We ran DFT-r2SCAN on GeNb₂O₆ (Cc) and found that its rms displacement along one axis at 298 K (Ge) is 0.086 Å, its rms displacement along one axis at 298 K (Nb) is 0.064 Å and its rms displacement along one axis at 298 K (O) is 0.085 Å.
We ran DFT-r2SCAN on Sc₂O₂Se (P6₃/mmc) and found that its rms displacement along one axis at 298 K (Sc) is 0.066 Å, its rms displacement along one axis at 298 K (O) is 0.073 Å and its rms displacement along one axis at 298 K (Se) is 0.068 Å.
We ran DFT-r2SCAN on laurionite-type PbOHBr and found that its rms displacement along one axis at 298 K (Pb) is 0.146 Å, its rms displacement along one axis at 298 K (O) is 0.133 Å, its rms displacement along one axis at 298 K (H) is 0.223 Å and its rms displacement along one axis at 298 K (Br) is 0.148 Å.
We ran r2SCAN+U on CrMn₃La₃SrO₁₂ (R3) and found that its rms displacement along one axis at 298 K (Sr) is 0.079 Å, its rms displacement along one axis at 298 K (La) is 0.072 Å, its rms displacement along one axis at 298 K (Mn) is 0.055 Å, its rms displacement along one axis at 298 K (Cr) is 0.054 Å and its rms displacement along one axis at 298 K (O) is 0.090 Å.
When Cs2VF4 (I4/mmm) is calculated with r2SCAN+U, the rms displacement along one axis at 298 K (Cs) is 0.120 Å, the rms displacement along one axis at 298 K (V) is 0.089 Å and the rms displacement along one axis at 298 K (F) is 0.122 Å.
We ran r2SCAN+U on double perovskite NbCoSr₂O₆ (Fm-3m) and found that its rms displacement along one axis at 298 K (Sr) is 0.078 Å, its rms displacement along one axis at 298 K (Co) is 0.047 Å, its rms displacement along one axis at 298 K (Nb) is 0.051 Å and its rms displacement along one axis at 298 K (O) is 0.083 Å.
When PdTl₂Cl₄ (P4/mmm) is calculated with r2SCAN+rVV10, the rms displacement along one axis at 298 K (Tl) is 0.173 Å, the rms displacement along one axis at 298 K (Pd) is 0.139 Å and the rms displacement along one axis at 298 K (Cl) is 0.162 Å.
When Ti₃Na₂O₇ (P2₁/m) is calculated with DFT-r2SCAN, the rms displacement along one axis at 298 K (Na) is 0.166 Å, the rms displacement along one axis at 298 K (Ti) is 0.071 Å and the rms displacement along one axis at 298 K (O) is 0.090 Å.
When BaZrB₂O₆ (R-3c) is calculated with DFT-r2SCAN, the rms displacement along one axis at 298 K (Ba) is 0.101 Å, the rms displacement along one axis at 298 K (Zr) is 0.076 Å, the rms displacement along one axis at 298 K (B) is 0.086 Å and the rms displacement along one axis at 298 K (O) is 0.113 Å.
When TaAgCs₂S₄ (Fddd) is calculated with r2SCAN+rVV10, the rms displacement along one axis at 298 K (Cs) is 0.182 Å, the rms displacement along one axis at 298 K (Ag) is 0.182 Å, the rms displacement along one axis at 298 K (Ta) is 0.125 Å and the rms displacement along one axis at 298 K (S) is 0.157 Å.
When GaZnAgF₆ (P-31c) is calculated with DFT-r2SCAN, the rms displacement along one axis at 298 K (Ag) is 0.130 Å, the rms displacement along one axis at 298 K (Zn) is 0.121 Å, the rms displacement along one axis at 298 K (Ga) is 0.111 Å and the rms displacement along one axis at 298 K (F) is 0.140 Å.
We ran r2SCAN+U on MnLaO₄ (P2₁/c) and found that its rms displacement along one axis at 298 K (La) is 0.080 Å, its rms displacement along one axis at 298 K (Mn) is 0.075 Å and its rms displacement along one axis at 298 K (O) is 0.106 Å.
When LaYAs₂O₈ (I-4) is calculated with DFT-r2SCAN, the rms displacement along one axis at 298 K (La) is 0.067 Å, the rms displacement along one axis at 298 K (Y) is 0.070 Å, the rms displacement along one axis at 298 K (As) is 0.062 Å and the rms displacement along one axis at 298 K (O) is 0.084 Å.
When LiH2PO4 (Pna21) is calculated with DFT-r2SCAN, the rms displacement along one axis at 298 K (Li) is 0.120 Å, the rms displacement along one axis at 298 K (H) is 0.162 Å, the rms displacement along one axis at 298 K (P) is 0.098 Å and the rms displacement along one axis at 298 K (O) is 0.123 Å.
We ran DFT-r2SCAN on monazite-type BiPO₄ and found that its rms displacement along one axis at 298 K (Bi) is 0.091 Å, its rms displacement along one axis at 298 K (P) is 0.070 Å and its rms displacement along one axis at 298 K (O) is 0.096 Å.
We ran DFT-r2SCAN on Ac3O4I (P4/mmm) and found that its rms displacement along one axis at 298 K (Ac) is 0.079 Å, its rms displacement along one axis at 298 K (O) is 0.095 Å and its rms displacement along one axis at 298 K (I) is 0.145 Å.
When Heusler ScNi2Sn (Fm-3m) is calculated with DFT-r2SCAN, the rms displacement along one axis at 298 K (Sc) is 0.075 Å, the rms displacement along one axis at 298 K (Ni) is 0.106 Å and the rms displacement along one axis at 298 K (Sn) is 0.075 Å.
We ran DFT-r2SCAN on Zr₂Na₅F₁₃ (C2/m) and found that its rms displacement along one axis at 298 K (Na) is 0.127 Å, its rms displacement along one axis at 298 K (Zr) is 0.086 Å and its rms displacement along one axis at 298 K (F) is 0.132 Å.
We ran DFT-r2SCAN on 6H-perovskite MgBa₃Sb₂O₉ and found that its rms displacement along one axis at 298 K (Ba) is 0.085 Å, its rms displacement along one axis at 298 K (Mg) is 0.074 Å, its rms displacement along one axis at 298 K (Sb) is 0.059 Å and its rms displacement along one axis at 298 K (O) is 0.093 Å.
We ran DFT-r2SCAN on Fe₂Nd₂O₃Se₂ (I4/mmm) and found that its rms displacement along one axis at 298 K (Nd) is 0.076 Å, its rms displacement along one axis at 298 K (Fe) is 0.102 Å, its rms displacement along one axis at 298 K (O) is 0.095 Å and its rms displacement along one axis at 298 K (Se) is 0.091 Å.
We ran r2SCAN+rVV10 on GaSr₂SiP (P2₁/m) and found that its rms displacement along one axis at 298 K (Sr) is 0.112 Å, its rms displacement along one axis at 298 K (Ga) is 0.103 Å, its rms displacement along one axis at 298 K (Si) is 0.109 Å and its rms displacement along one axis at 298 K (P) is 0.102 Å.
When Cr₅GaSe₈ (F-43m) is calculated with DFT-r2SCAN, the rms displacement along one axis at 298 K (Ga) is 0.090 Å, the rms displacement along one axis at 298 K (Cr) is 0.088 Å and the rms displacement along one axis at 298 K (Se) is 0.087 Å.
When RhAsP (P2₁/c) is calculated with DFT-r2SCAN, the rms displacement along one axis at 298 K (Rh) is 0.052 Å, the rms displacement along one axis at 298 K (As) is 0.060 Å and the rms displacement along one axis at 298 K (P) is 0.061 Å.
When SrSbF₅ (Pbcm) is calculated with DFT-r2SCAN, the rms displacement along one axis at 298 K (Sr) is 0.101 Å, the rms displacement along one axis at 298 K (Sb) is 0.104 Å and the rms displacement along one axis at 298 K (F) is 0.146 Å.
We ran DFT-r2SCAN on Al₂CaSi₂O₈ (P-3c1) and found that its rms displacement along one axis at 298 K (Ca) is 0.085 Å, its rms displacement along one axis at 298 K (Al) is 0.070 Å, its rms displacement along one axis at 298 K (Si) is 0.068 Å and its rms displacement along one axis at 298 K (O) is 0.087 Å.
When Nb4CoP (P4/mcc) is calculated with DFT-r2SCAN, the rms displacement along one axis at 298 K (Nb) is 0.062 Å, the rms displacement along one axis at 298 K (Co) is 0.061 Å and the rms displacement along one axis at 298 K (P) is 0.065 Å.
When K4ZnAs2 (R-3m) is calculated with r2SCAN+rVV10, the rms displacement along one axis at 298 K (K) is 0.180 Å, the rms displacement along one axis at 298 K (Zn) is 0.143 Å and the rms displacement along one axis at 298 K (As) is 0.152 Å.
We ran r2SCAN+rVV10 on InGdBa₃S₆ (R-3c) and found that its rms displacement along one axis at 298 K (Ba) is 0.098 Å, its rms displacement along one axis at 298 K (Gd) is 0.087 Å, its rms displacement along one axis at 298 K (In) is 0.087 Å and its rms displacement along one axis at 298 K (S) is 0.097 Å.
We ran r2SCAN+U on VGaSc₂O₆ (R3) and found that its rms displacement along one axis at 298 K (Sc) is 0.066 Å, its rms displacement along one axis at 298 K (Ga) is 0.065 Å, its rms displacement along one axis at 298 K (V) is 0.061 Å and its rms displacement along one axis at 298 K (O) is 0.074 Å.
We ran DFT-r2SCAN on AuHf (P4/nmm) and found that its rms displacement along one axis at 298 K (Hf) is 0.065 Å and its rms displacement along one axis at 298 K (Au) is 0.076 Å.
We ran r2SCAN+U on quadruple perovskite Mn₄Cu₃CaO₁₂ and found that its rms displacement along one axis at 298 K (Ca) is 0.071 Å, its rms displacement along one axis at 298 K (Cu) is 0.063 Å, its rms displacement along one axis at 298 K (Mn) is 0.050 Å and its rms displacement along one axis at 298 K (O) is 0.068 Å.
We ran DFT-r2SCAN on Cs3PuO4(OH)2·3H2O (C2/c) and found that its rms displacement along one axis at 298 K (Cs) is 0.151 Å, its rms displacement along one axis at 298 K (Pu) is 0.111 Å, its rms displacement along one axis at 298 K (O) is 0.157 Å and its rms displacement along one axis at 298 K (H) is 0.191 Å.